DFT results

Task: estimate the scalar-relativistic r²SCAN result for a pair of neutral Be and Y atoms in vacuum (state: lowest found, energy reference: free atoms) (remark: not checked against measurements).
Answer: V(r = 0.8 Å) 91.60 eV, V(r = 0.9 Å) 59.57 eV, V(r = 1 Å) 38.65 eV, V(r = 1.1 Å) 25.18 eV, V(r = 1.2 Å) 16.63 eV and V(r = 1.3 Å) 11.24 eV

Q: What does r²SCAN+rVV10 give for an isolated slab with 6 metal-atom layers built from bulk ferroelectric Pca21 ZrO₂ in the (010) orientation (polar direction c, 3 O → 2 N exchanges at a density of 1 per 27 Å² on each side) (remark: not checked against measurements)?
A: The ECN of cation layer 1 from each surface, averaged over the two sides is 4.7, the ECN of cation layer 2 from each surface, averaged over the two sides is 6.5 and the ECN of cation layer 3 from each surface, averaged over the two sides is 6.8.

Task: estimate the ωB97M-V//ωB97X-D3(BJ) result for cleavage of free As(NCO)₃⁺ into As(NCO)₂ and NCO with the charge remaining on As(NCO)₂ (remark: not checked against measurements).
Answer: E_diss at 0 K 1.34 eV

Task: estimate the ωB97M-V//ωB97X-D3(BJ) result for gaseous SiMe3Br (name: bromotrimethylsilane).
Answer: Br 4p component of the MO emptied upon vertical ionization 75 %, C 2p component of the MO emptied upon vertical ionization 19 % and r_rms of the orbital vacated on vertical ionisation 1.9 angstrom

Q: What does DFT-LDA give for a parallel bilayer of MoS2 midway between AbA BcB and AbA CaC stacking (at -1% biaxial strain, sites lettered from the bottom, anions in capitals) (remark: not checked against measurements)?
A: The relative energy with respect to AbA BcB stacking is 18.63 meV per unit cell and the d_int (distance between the layers' facing atomic planes) is 3.060 angstrom.

Q: What does r²SCAN give for the complex formed by a C substitutional on O and a Sc substitutional on Hf in baddeleyite-type hafnium oxide (charge +2, at a 3-fold site of O, C1 symmetry, local vibrational mode: the highest of 2, mainly a stretch of O-C) (remark: its lab check passed, but had no case like this)?
A: The change in harmonic wavenumber when the defect's carbon-12 atom is replaced by carbon-13 is -25.9 cm⁻¹ and the Δω_harm (¹⁶O → ¹⁸O at an O site 1.37 Å from the defect C) is -20.3 cm⁻¹.

Q: What does PBEsol (partly with r²SCAN force constants) + T-matrix and Boltzmann transport give for N on Sb's site in AlSb in F-43m (neutral) (remark: the same calculation in r2SCAN missed its lab check)?
A: The number density of defects degrading the 300 K lattice thermal conductivity by 10% is 7.1e+18 per cm³ and the number density of defects degrading the 300 K lattice thermal conductivity by 50% is 1.2e+20 per cm³.

Q: What does RPBE ΔSCF on r²SCAN+rVV10 geometries give for a Cl atom (bonded to 2 Ru and Al of the surface) of reacted SiMe3Cl (split into C2H6Si (on Ru), CH3 (on Ru) and Cl (on Al and Ru)) on clean RuAl(110) (areal coverage of 1.00 per square nanometer) (remark: not checked against measurements; other products may be lower)?
A: The core-level Cl 2p3/2 binding-energy shift (relative to Cl bonded to Si in gaseous SiMe3Cl, after adding the adsorbate-free surface's work function) is -1.79 eV.

Q: What does rev-vdW-DF2//r²SCAN+rVV10 give for PH3 adsorbed on bare GaAs(110) (coverage 0.74 per nm², intact) (remark: the same calculation in r2SCAN+rVV10 missed its lab check)?
A: The ΔE_ads (negative means binding) is -0.66 eV.

Task: estimate the HSE06 on r²SCAN+rVV10 geometries result for bilayer α-In₂Se₃ with AcBbA BcCaB stacking (tetrahedral sides facing each other) (at 0.5 GPa vertical pressure, sites listed from the bottom up, capitals for anions) (remark: not checked against measurements; a layer's own planes slip at some shifts, so it may keep its form only by symmetry).
Answer: ΔV (electrostatic potential averaged over atomic sites, top layer − bottom layer) 0.1 mV

Q: What does r²SCAN on r²SCAN+rVV10 geometries give for reacted PH3 (split into PH2 (on Ir) and H (on Ir)) on adsorbate-free Ir(111) (areal coverage of 0.98 per square nanometer) (remark: other products may be lower)?
A: The WF after adsorption is 4.99 eV.

Q: What does DD-RSH-CAM give for the Ti interstitial in rhombohedral perovskite lanthanum aluminate?
A: The nearest-neighbor Ti-O distance (charge state +2) is 1.90 angstrom, the nearest-neighbor Ti-O distance (charge state +1) is 2.01 angstrom and the nearest-neighbor Ti-O distance (charge state 0) is 2.02 angstrom.

Q: What does binary-encounter-Bethe (BEB) theory on Hartree-Fock orbitals with an ωB97M-V threshold give for gaseous SiCl3(OiPr) (name: trichloro(isopropoxy)silane) (remark: not checked against measurements)?
A: The total EI cross section (12 eV) is 0.233 Å², the total EI cross section (15 eV) is 1.63 Å², the total EI cross section (20 eV) is 6.12 Å², the total EI cross section (30 eV) is 12.9 Å², the total EI cross section (50 eV) is 18.8 Å² and the total EI cross section (70 eV) is 20.2 Å².

Q: What does HSE06 on r²SCAN geometries give for a hydroxyl's H at interstitial H (charge -1; with two electrons trapped on metals) in amorphous In-Ga-Zn-O (In:Ga:Zn = 5:1:3) (remark: such values missed their lab check, which had only other elements; a learned potential made the glass; most sites may ionize in a larger cell; some sites aren't minima in HSE06; most sites include a lasting rearrangement of the glass; most sites are probably less stable than at charge +1)?
A: The ²H nuclear quadrupole coupling constant C_Q (mean absolute value, 16 sites) is 0.202 MHz, the minimum magnitude of the ²H quadrupolar coupling constant C_Q over 16 sites is 0.064 MHz, the unsigned quadrupolar coupling C_Q of the ²H nucleus, greatest value among 16 sites is 0.277 MHz, the 1σ width of the distribution of ²H quadrupolar coupling (C_Q) magnitudes over 16 sites is 0.055 MHz, the site-averaged ²H NMR quadrupolar coupling magnitude C_Q (6 sites whose oxygen is bonded to 2 indium and 1 zinc neighbours) is 0.211 MHz and the size of the quadrupole coupling C_Q of ²H (mean over the 3 sites where its O is bonded to 3 In) is 0.227 MHz.

Q: What does DD-PBE0 on HSE06 geometries give for a Cr substitutional on Ga in monoclinic gallium oxide (charge +1, spin 1, on the Ga site with 6 O at a mean 2.00 Å, about Cs symmetry, nucleus: Ga with 4 O at 1.83 to 1.89 Å, 3.44 Å from the atom with the most spin, mean of 2 alike) (remark: the isotropic part lacks core polarization)?
A: The ⁶⁹Ga isotropic hyperfine coupling is 4.43 MHz and the b(⁶⁹Ga) (axial hf term, A∥ = a + 2b) is 0.62 MHz.

Q: What does scalar-relativistic r²SCAN give for an isolated pair of neutral H and C atoms (lowest electronic state found, head-on collision, by centre-of-mass energy) (remark: not checked against measurements)?
A: The internuclear separation at closest approach for E = 1 eV is 0.743 angstrom, the internuclear separation at closest approach for E = 3 eV is 0.695 angstrom, the internuclear separation at closest approach for E = 10 eV is 0.592 angstrom, the internuclear separation at closest approach for E = 30 eV is 0.4551 angstrom, the internuclear separation at closest approach for E = 100 eV is 0.2845 angstrom and the internuclear separation at closest approach for E = 300 eV is 0.1494 angstrom.

Q: What does rev-vdW-DF2//r²SCAN+rVV10 give for the reaction Cl* + H* → HCl(g) (recombinative desorption) at neighbouring atoms of two dimers in one row (Si-Cl and Sn-H) on otherwise H-covered Si(001)-2×1 (2.36 nm² cell) (remark: not checked against measurements)?
A: The energy of reaction to the separated products is 2.21 eV, the reaction energy, final state = products on the surface before desorption is 1.89 eV and the energy of desorption of the gaseous product is 0.32 eV.

Q: What does HSE06-D3(BJ)//r²SCAN+rVV10 give for the reaction RuO4 → RuO4* (in which the surface's Si-N bond parts) at a full inhibitor layer of 1,2,4-triazole (bound by triazole + NH2* → C2H2N3* + NH3; 3.4 per nm²) on a-Si₃N₄ with 4.3 NH₂/nm² and 4.3 NH/nm² (1.16 nm² supercell) (remark: not checked against measurements; a structure isn't fully relaxed; from a constrained structure, not a true saddle; its edge-sharing tetrahedra may be unusually reactive; one patch of a glass that a learned potential made; the slab has a lower form)?
A: The transition-state energy relative to the separated reactants is 2.14 eV, the activation energy from the adsorbed state is 2.78 eV and the ΔE‡ shift of the TS level by the inhibitor (inhibited − uninhibited, best site on each) is 1.59 eV.

Task: estimate the r²SCAN result for the complex formed by a vacant O site and a vacant Ti site in anatase titanium dioxide in I4₁/amd, no. 141 (q = -2) (remark: such values missed their lab check, which had only other elements; HSE06 may give another structure).
Answer: initial-state Ti 2p core-level binding energy shift relative to the pristine crystal for an atom 2.6 Å from the defect center -0.73 eV, initial-state Ti 2p core-level binding energy shift relative to the pristine crystal for an atom 3.1 Å from the defect center -0.51 eV, initial-state E_B(defective) − E_B(pristine) for Ti 2p, averaged over 2 atoms 3.2 Å from the defect center -0.81 eV, initial-state Ti 2p core-level binding energy shift relative to the pristine crystal for an atom 3.3 Å from the defect center -0.52 eV, initial-state E_B(defective) − E_B(pristine) for Ti 2p, averaged over 2 atoms 3.8 Å from the defect center -0.55 eV and initial-state Ti 2p core-level binding energy shift relative to the pristine crystal for an atom 4.7 Å from the defect center -0.52 eV

Task: estimate the optB88-vdW//PBE0-D3(BJ) result for the gas-phase reaction Cu(P(CH3)3)Cp → Cu(P(CH3)3) + Cp (remark: not checked against measurements).
Answer: Δ_rH(298 K) 330.1 kJ mol⁻¹

Q: What does LAK on r²SCAN geometries give for an O atom (bonded to 1 In and 2 Ga; 2.87 Å from the defect) at an O vacancy (charge 0; the missing O was bonded to 1 In and 2 Ga; nearest metals In at 1.7 Å, Ga at 1.8 Å, Ga at 2.5 Å, Ga at 3.3 Å and In at 3.4 Å) in amorphous In-Ga oxide (In:Ga = 2:1) (remark: such values missed their lab check; a learned potential made the glass; includes a lasting rearrangement of the glass)?
A: The ¹⁷O QCC (C_Q) is 4.49 MHz.

Task: estimate the HSE06 + one-dimensional multiphonon theory result for a Be substitutional on C in 4H-silicon carbide (at a cubic (k) C lattice site, total spin moment 3 μB in the +1 charge state and 2 μB in the 0 charge state) (remark: one charge is never the lowest (negative U); the same atoms are lower as another defect; the spin is unsure; such values missed their lab check badly, and real capture can be far faster).
Answer: σ_p (direct multiphonon, 300 K, q = 0) 2.5e-17 cm², σ_p (direct multiphonon, 150 K, q = 0) 2e-17 cm², σ_p (direct multiphonon, 450 K, q = 0) 4e-17 cm², hole capture coefficient C_p at 300 K by direct multiphonon capture, initial charge state 0 2.3e-10 cm³/s and apparent activation energy E_σ for hole capture at charge 0, from the cross-section near 300 K 0.02 eV

Task: estimate the RPBE//r²SCAN+rVV10 result for the reaction SiHCl(g) + H* → SiH2Cl* (insertion in a surface bond) at a surface Ge atom next to Ge on Si(001)-2x1:H (2.36 nm² surface cell) (remark: not checked against measurements).
Answer: binding energy before reaction (negative if bound) -0.27 eV and reaction energy relative to the separated reactants -1.93 eV

Q: What does r²SCAN give for interstitial N at the Σ5 (310)[001] symmetric tilt grain boundary in θ-CuAl2 (most stable site, one solute atom per 0.91 nm²)?
A: The nearest Al neighbour distance from the N solute is 1.88 angstrom and the Voronoi atomic volume of segregated N is 10.3 Å³.

Task: estimate the ωB97M-V//r²SCAN+rVV10 result for the reaction Al* + 3 F* + 2 SiH4(g) → Al vacancy + AlH2F(g) + 2 SiH3F(g) at a top Al atom (originally bonded to 3 F and 3 O) on fluorinated α-Al2O3(0001), with 10.2 F per nm² (in a rebuilt form of the surface, 1.37 nm² cell) (remark: r2SCAN+rVV10 missed its lab check on which materials etch; the starting site has a lower form; the surface has many rebuilt forms, and lower ones may exist).
Answer: overall reaction energy per removed atom 5.63 eV

Task: estimate the DD-PBE0 on HSE06 geometries result for a vacant Zn site in wurtzite zinc oxide (charge +1, spin 3/2, about C3v symmetry, nucleus: Zn with 4 O at 1.96 to 1.98 Å, 4.84 Å from the atom with the most spin, mean of 6 alike) (remark: the sign means little, as η is near 1).
Answer: ⁶⁷Zn quadrupolar coupling constant C_Q 2.58 MHz

Task: estimate the RPBE result for a substitutional Rh impurity in face-centered cubic cobalt (remark: this method missed its lab check).
Answer: relaxation volume 4.2 Å³, strain derivative of the formation energy under tensile biaxial strain in the (111) plane -72 meV/% and strain derivative of the defect formation energy under uniaxial tension along [100] -13 meV/%

Q: What does ωB97M-V//PBE0-D3(BJ) give for gaseous Ru(C6H6)(C4H6) (C4H6: butadiene)?
A: The multiplicity of the most stable spin state is 1.

Task: estimate the r²SCAN+rVV10 result for the reaction Hacac → acac* + H* (by O-H scission; Hacac = acetylacetone (enol)) on clean ruthenium (0001) surface (1.01 nm² supercell) (remark: this method missed its lab check on barriers).
Answer: activation energy from the adsorbed state 1.02 eV and transition-state energy relative to the separated reactants -1.14 eV

Q: What does r²SCAN+rVV10 give for Sr- and Ta-codoped o-ZrO₂ (Pca2₁), Sr at 3.12% and Ta at 6.25% of the cation sublattice (zero external stress, random alloy modelled by one Zr₂₉Ta₂SrO₆₄ SQS)?
A: The mean static relative permittivity at constant strain is 25.7, the long-axis (a) static dielectric constant, strain-clamped is 22.1, the constant-strain static dielectric constant, b-axis component is 28.0 and the static dielectric constant along the polar c axis at fixed strain is 26.9.

Task: estimate the r²SCAN ΔSCF on r²SCAN+rVV10 geometries result for a Cl atom (in Cl3Hf; bonded to Hf; accepting an H bond from N; one of 3 alike) of the adsorbed product of the step N-H* + HfCl4 → N-HfCl3* + HCl on θ-TaN(0001), with a full layer of NH in the places of the next N (areal coverage of 1.12 per square nanometer) (remark: its lab check passed, but had no case like this; an idealized termination; the slab is probably too thin, so it may be 0.4 eV off; the product may have lower forms).
Answer: Cl 2p3/2 binding energy (referenced to the Fermi level, calibrated to one measured line) 197.96 eV

Task: estimate the GGA-PBEsol result for the tetragonal polymorph of ZrO₂ (P42/nmc) with germanium replacing 12.5% of the host cations (zero external stress, random alloy modelled by one Zr₂₈Ge₄O₆₄ SQS) (remark: the same calculation in r2SCAN+rVV10 missed its lab check; the tetragonal cell is distorted, and is tetragonal only on average).
Answer: mean static relative permittivity at constant strain 37.4, lowest principal static dielectric constant at constant strain 20.0, intermediate principal component of the static permittivity tensor (clamped) 43.0 and highest principal component of the static clamped-strain permittivity 49.2